Simulation summary

crystal; case; functional; remark; shortest interfacial Cl-Ru bond, adsorbate Cl to substrate Ru [Å]
Cl2 adsorbed on bare Ru(0001); coverage 0.99 per nm², reacted: split into 2 × Cl (on Ru), 1 Cl-Cl bond opened; r2SCAN+rVV10; -; 2.47
SiMe2Cl2 adsorbed on bare RuAl(110); 1.00 intact molecules per nm²; rev-vdW-DF2; at best metastable, as a reacted form is lower in r2SCAN+rVV10; 2.62